rhombohedral C<sub>5</sub>Ti<sub>2</sub>WZr<sub>2</sub> (R-3m), Si<sub>C</sub> center (next to 6 Ti), 1/20 substitution by PBEsol → energy of substitution 2.40 eV
MnFe2Al (Fm-3m), V substituting for Mn, 1 in 8 by r2SCAN (remark: not the ground state; doubtful) → energy of substitution -0.73 eV
LN-type zinc metatitanate, Pt<sub>Zn</sub> center, 1/8 substitution by r2SCAN → energy of substitution 4.32 eV
orthorhombic iron(III) vanadate (FeVO<sub>4</sub>) (Pnc2), Ti<sub>Fe</sub> center, 1/4 substitution by r2SCAN (remark: not the ground state; doubtful) → energy of substitution -5.04 eV
tetragonal AlCu<sub>2</sub>Te<sub>4</sub>Zn (I-42m), Cl<sub>Te</sub> center, 1/16 substitution by r²SCAN+D3(BJ)-ATM → energy of substitution -0.92 eV
tetragonal Al<sub>5</sub>In (P4/mmm), Ge<sub>Al</sub> center (site 1 of 3), 1/20 substitution by SevenNet-0 (machine-learned potential) → energy of substitution 0.21 eV
tetragonal Hf<sub>2</sub>Zn (I4/mmm), Ta<sub>Hf</sub> center, 1/18 substitution by PBEsol → energy of substitution 0.67 eV
tetragonal Ag<sub>3</sub>Au (I4/mmm), Cu<sub>Au</sub> center, 1/8 substitution by r2SCAN → energy of substitution 0.65 eV